DFT results

We ran scalar-relativistic r²SCAN on a free pair of neutral ruthenium and mercury atoms (lowest electronic state identified) and found that its highest occupied orbital energy (0.4 Å apart) is -4.01 eV, its highest occupied orbital energy (0.45 Å apart) is -3.52 eV, its highest occupied orbital energy (0.5 Å apart) is -4.72 eV, its highest occupied orbital energy (0.6 Å apart) is -5.44 eV, its highest occupied orbital energy (0.7 Å apart) is -5.17 eV and its highest occupied orbital energy (0.8 Å apart) is -4.85 eV.
We ran scalar-relativistic r²SCAN on a free pair of neutral antimony and iodine atoms (lowest electronic state identified) and found that its highest occupied orbital energy (2.4 Å apart) is -5.13 eV.
We ran scalar-relativistic r²SCAN on a free pair of neutral calcium and gallium atoms (lowest electronic state identified) and found that its highest occupied orbital energy (0.5 Å apart) is -3.80 eV, its highest occupied orbital energy (0.6 Å apart) is -3.04 eV, its highest occupied orbital energy (0.7 Å apart) is -3.45 eV, its highest occupied orbital energy (0.8 Å apart) is -3.34 eV, its highest occupied orbital energy (0.9 Å apart) is -2.93 eV and its highest occupied orbital energy (1 Å apart) is -2.47 eV.
We ran scalar-relativistic r²SCAN on a free pair of neutral scandium and krypton atoms (lowest electronic state identified) and found that its highest occupied orbital energy (3.25 Å apart) is -3.47 eV and its highest occupied orbital energy (3.5 Å apart) is -3.54 eV.